Calculations on a neutral Ti-on-Pt antisite (13-fold site) in TiPt2CuAl2 [P2/m] (36-atom cell, from the pure elements) with SOGGA (remark: doubtful: it includes the strain energy of another functional's geometry) yield a formation energy of 0.67 eV.
With DFT (PBEsol), we obtain for a neutral Hf vacancy in HfZr2N3 [P-6m2] (48-atom cell, from the pure elements) (remark: doubtful) a formation energy of 4.48 eV.
With r²SCAN+rVV10, we obtain for neutral antisite Pd on the In sublattice (PdIn) in Sc$_4$RhPd$_2$In [R$\bar{3}$m] (32-atom host supercell, chemical potentials taken from the elemental phases) a formation energy of -0.62 eV.
Calculations on a neutral Al-on-Sn antisite (4-fold site) in BaAl2Sn2 [P4/nmm] (30-atom cell, from the pure elements) with DFT (PBEsol) yield a formation energy of 0.48 eV.
With MACE-MPA-0 (machine-learned potential), we obtain for a neutral Pd vacancy defect (VPd) (site 1 of 4) in ScCr$_2$Pd$_9$ [P4/mmm] (48-atom host supercell, chemical potentials taken from the elemental phases) (remark: not the ground state) a formation energy of 1.50 eV.
With OFR2, we obtain for a neutral Ga vacancy (next to 6 Ga, 3 Nb and 3 Zr) in Zr3NbGa2C2 [P3m1] (32-atom cell, from the pure elements) (remark: doubtful: it includes the strain energy of another functional's geometry) a formation energy of 2.84 eV.
Calculations on a neutral O interstitial in BaMgAu2Zn2 [C2/m] (24-atom cell, from the pure elements) with HSE06 hybrid DFT (remark: doubtful: it includes the strain energy of another functional's geometry) yield a formation energy of -3.07 eV.
With r2SCAN meta-GGA, we obtain for a neutral Zn vacancy in Sr2ZnIn2 [C2/m] (30-atom cell, from the pure elements) a formation energy of 1.14 eV.
Calculations on a neutral Ir-on-Al antisite (next to 3 Ir) in IrAg2CuAl4 [P3m1] (32-atom cell, from the pure elements) with DFT-LDA (remark: doubtful: it includes the strain energy of another functional's geometry) yield a formation energy of 1.43 eV.
Calculations on a neutral Nb vacancy defect (VNb) (site 3 of 3) in Nb$_3$MoS$_7$Se [R3m] (36-atom host supercell, chemical potentials taken from the elemental phases) with r²SCAN+rVV10 yield a formation energy of 6.15 eV.
With HSE06 hybrid DFT, we obtain for neutral antisite Pt on the Mg sublattice (PtMg) in MgTiPtPd [F$\bar{4}$3m] (32-atom host supercell, chemical potentials taken from the elemental phases) (remark: doubtful: it includes the strain energy of another functional's geometry) a formation energy of 0.19 eV.
Calculations on a neutral interstitial He atom (He$_\text{i}$) in Yb$_2$RuH$_6$ [Fm$\bar{3}$m] (36-atom host supercell, chemical potentials taken from the elemental phases) with SCAN+rVV10 (remark: doubtful: it includes the strain energy of another functional's geometry) yield a formation energy of 1.00 eV.
Calculations on a neutral Hg interstitial in Tl2HgSe2 [P21/c] (30-atom cell, from the pure elements) with GAM (remark: doubtful: it includes the strain energy of another functional's geometry) yield a formation energy of 1.87 eV.
With DFT-LDA, we obtain for neutral antisite Si on the Ge sublattice (SiGe) (site 6 of 7) in ordered Sn$_{0.5}$Ge$_{0.4375}$Si$_{0.0625}$ [P3m1] (48-atom host supercell, chemical potentials taken from the elemental phases) (remark: doubtful: it includes the strain energy of another functional's geometry) a formation energy of 0.27 eV.
With DFT (PBEsol), we obtain for neutral antisite Rh on the Co sublattice (RhCo) in TiRhCoZn [F$\bar{4}$3m] (32-atom host supercell, chemical potentials taken from the elemental phases) a formation energy of -0.82 eV.
With HSE06 hybrid DFT, we obtain for a neutral N vacancy defect (VN) (next to 3 Al, 2 Sc and 1 Y) in YScAl$_2$N$_4$ [C2/m] (32-atom host supercell, chemical potentials taken from the elemental phases) (remark: doubtful: it includes the strain energy of another functional's geometry) a formation energy of 4.08 eV.